Calculated properties

We ran linear response in PBEsol, with spin-orbit coupling on InPb3Bi (Cm) and found that its electron-phonon coupling strength (SOC included) is 1.73.
We ran DFT (r2SCAN) on Rb₄TeO₅ (P1̄) and found that its D_calc is 4.81 g/cm3, its energy relative to competing phases is 46 meV/atom and its cohesive energy per atom is 3.46 eV per atom.
When K4Tl4Al6Si6O24ClF (P23) is calculated with hybrid DFT (HSE06), the computed Eg^dir is 5.25 eV.
We ran DFT (r2SCAN) on LiTiO₂ (I4₁/amd) and found that its transparency bandwidth above the lowest plasmon energy is 2.32 eV, its CIE 1976 a,b chroma is 63, its L* is 77, its a* value is 5, its CIE b* is 63 and its lowest plasma energy ħω_p over all polarisations is 1.73 eV.
When Ag₂ZnO₂ (C2/c) is calculated with DFT (r2SCAN), the lattice contribution to the thermal conductivity along a at 300 K (Boltzmann transport, r2SCAN functional) is 2.58 W/(m·K), the lattice thermal cond. κ_latt ∥ b (T = 300 K, r2SCAN, Boltzmann eq.) is 1.56 W/(m·K), the lattice contribution to the c-axis thermal conductivity at 300 K from Boltzmann transport theory at the r2SCAN level is 4.21 W/(m·K), the phonon mean free path at 50% cumulative lattice thermal conductivity at 300 K (BTE, r2SCAN) is 7.6 nm, the isotopically pure average lattice thermal conductivity at 300 K (r2SCAN, BTE) is 2.97 W/(m·K) and the four-phonon contribution to the total scattering rate of heat-carrying phonons at 300 K (BTE, r2SCAN) is 23.0 %.
In the lab, CaSiO3 (pseudo-wollastonite (α)) shows a static permittivity of 6.82 (ceramic, microwave frequency). When pseudowollastonite (CaSiO₃) (C2/c) is calculated with PBE0, the static dielectric constant ε0 is 10.
We ran DFT (r2SCAN) on ScPt₂Al (Fm3̄m) and found that its D_calc is 12.00 g/cm3, its energy relative to competing phases is 81 meV/atom, its cohesive energy per atom is 5.92 eV per atom and its density of states at the Fermi energy is 0.42 per eV per atom.
When the (01-15) surface of HfTi2Nb4Mo (R-3m) is calculated with DFT (r2SCAN), the WF is 4.1 eV.